revPBE gives lithium tantalum niobium oxide (Li2TaNbO6) (R3) a hole mass (harmonic mean over directions) of 1.863 m_e.
GLLB-SC predicts that CdZnS2 (P63mc) has a hole mass (harmonic mean over directions) of 0.495 m_e.